[AM05] Mg2AlGa3O8 (magnesium aluminum gallium oxide) (R-3m, No. 166): volume = 10.2 Å³ per atom
[PBEsol] Cd2PbSSe2 (P3m1, No. 156): volume = 23.2 Å³ per atom
[r2SCAN+rVV10] W3Se4Te2 (P-3m1, No. 164): volume = 22.4 Å³ per atom
[LDA] MoOBr2I2 (C2/m, No. 12), biaxially strained by +1.5% in the (001) plane: volume = 26.4 Å³ per atom